Crystal	Symmetry	Case	Theory	Remark	Result
ordered Mg<sub>0.875</sub>Zn<sub>0.125</sub>	P-6m2, No. 187	uniaxial [1-100] strain of +1%, laterally clamped	DFT-HSE06	doubtful	density of states within about 0.2 eV of the Fermi level 0.325 states/eV per atom
full-Heusler Co<sub>2</sub>FeIn	-	-	DFT-HSE06	-	elastic constant C44 90.29 GPa; largest spin moment on one atom 3.375 μB; Poisson's ratio (Hill average) 0.241; longitudinal speed of sound in a polycrystal 4.908 km/s; transverse speed of sound in a polycrystal 2.868 km/s; elastic Debye temperature 390.0 K
SrCo2NiF8	P2/m	-	DFT-r2SCAN	not the ground state	net moment 0.7 μB/atom
Y<sub>6</sub>Ir<sub>4</sub>AgAu	I4/mmm, No. 139	constrained to the Y<sub>6</sub>Cu<sub>4</sub>AgAu lattice	DFT-PBEsol	-	density of states within about 0.4 eV of the Fermi level 0.585 states/eV per atom; shear modulus (Hill average) 37.19 GPa; Young's modulus (Hill average) 99.76 GPa; elastic constant C11 162.6 GPa; elastic constant C12 80.61 GPa; elastic constant C13 79.60 GPa
PuSi<sub>2</sub> (plutonium disilicide)	I4<sub>1</sub>/amd, No. 141	-	HISS	not the ground state	density of states within about 0.2 eV of the Fermi level 0.416 states/eV per atom; spin polarisation near the Fermi level -2.45 %; largest spin moment on one atom 4.702 μB
NbNiSi	Imma, No. 74	-	DFT-r2SCAN	-	lattice constant a 4.773 Å; lattice constant b 4.890 Å; lattice constant c 6.672 Å; density 7.663 g/cm³; mean distance to the nearest neighbour 2.512 Å
In<sub>4</sub>B<sub>2</sub>N<sub>5</sub>As	P3m1, No. 156	-	DFT-HSE06	-	calculated band gap 0.0 eV
Al<sub>5</sub>N<sub>3</sub>Sb<sub>2</sub>	I4/mmm, No. 139	-	vdW-DF-cx	doubtful	density of states within about 0.2 eV of the Fermi level 0.365 states/eV per atom